First-principles data

A Li interstitial in sphalerite-type CdTe was studied in DD-RSH-CAM, where its distance from the Li atom to its nearest neighbour, Te (charge +1) equals 2.78 Å.